First-principles data

When a single Ni adatom at a close-packed step on vicinal Ta(110) is calculated with PBEsol, the nearest-neighbor Ta distance at the step foot is 2.36 angstrom, the Bader partial charge at the base of the step is -0.68 e and the absolute Hirshfeld spin magnetic moment at the base of the step is 0.00 μ_B.